Computed values

Formula	Symmetry	Case	Functional	Strain component in the direction normal to (110) [%]
Rh2ZnIn	P4/mmm	+2% biaxial strain in the (110) plane	r2SCAN	-1.600
zircon-type HfO$_4$Si	-	under biaxial strain of -2% in the (110) plane	HSE06	2.354
In$_3$Ru	No. 136	under biaxial strain of -2.4% in the (110) plane	r2SCAN	1.762
AgAlNi$_2$O$_4$	No. 121	under biaxial strain of -1.2% in the (110) plane	r2SCAN	4.314
Al2PSb	P-4m2	-2% biaxial strain in the (110) plane	r2SCAN	1.864
beta-BeO	-	under biaxial strain of +1% in the (110) plane	r2SCAN	-0.507
CoGe$_2$Hf	No. 129	under biaxial strain of +3% in the (110) plane	r2SCAN	-1.429
Ni$_2$Si$_2$Zr	No. 139	under biaxial strain of -2.25% in the (110) plane	r2SCAN	2.269
CdPb$_6$Se$_7$	No. 139	under biaxial strain of -0.5% in the (110) plane	HSE06	0.101
Ba4CaTe5	I4/mmm	+2.4% biaxial strain in the (110) plane	HSE06	-0.670
MgRh2NiC	P4/mmm	-2.4% biaxial strain in the (110) plane	r2SCAN	2.121
AlCoGe	No. 129	under biaxial strain of +1% in the (110) plane	r2SCAN	-0.640
Co$_2$IrNb	No. 123	under biaxial strain of -1.6% in the (110) plane	r2SCAN	1.051
AsNb	No. 109	under biaxial strain of +1% in the (110) plane	r2SCAN	-0.401
Ga$_2$MgSrZn	No. 119	under biaxial strain of +0.75% in the (110) plane	r2SCAN	-0.446
IrNb	No. 123	under biaxial strain of -1.6% in the (110) plane	r2SCAN	2.185
As$_4$GaIn$_3$	No. 115	under biaxial strain of +1.5% in the (110) plane	r2SCAN	-1.531
CoSi$_2$WZr	No. 119	under biaxial strain of -1.5% in the (110) plane	r2SCAN	1.096
FePtNi	I4mm	+0.8% biaxial strain in the (110) plane	r2SCAN	-0.990
stannite Cu$_2$GeHgS$_4$	No. 121	under biaxial strain of +0.5% in the (110) plane	r2SCAN	-0.400
RbKLi2Se2	P4mm	-1.5% biaxial strain in the (110) plane	r2SCAN	0.645
Al$_5$N$_6$Sc	No. 115	under biaxial strain of -0.8% in the (110) plane	r2SCAN	0.889
SiTa$_2$	No. 140	under biaxial strain of +1.2% in the (110) plane	r2SCAN	-0.849
GeNi	No. 129	under biaxial strain of -4.5% in the (110) plane	r2SCAN	2.937
MgZnTe2	I-42d	-1% biaxial strain in the (110) plane	HSE06	0.853
Co$_2$Cu$_2$In$_2$TiZr	No. 115	under biaxial strain of -1.6% in the (110) plane	r2SCAN	2.188
CdPb$_2$SnTe$_4$	No. 99	under biaxial strain of -0.8% in the (110) plane	r2SCAN	0.165
CdAs2	I4122	-1.5% biaxial strain in the (110) plane	HSE06	0.873
Al$_4$NP$_2$Sb	No. 115	under biaxial strain of +1.6% in the (110) plane	HSE06	-1.300
Sb$_2$V	No. 140	under biaxial strain of -3% in the (110) plane	r2SCAN	1.666
τ-AlMn	-	under biaxial strain of -2.4% in the (110) plane	r2SCAN	1.861
O$_4$SiZr	No. 141	under biaxial strain of +4.5% in the (110) plane	r2SCAN	-5.242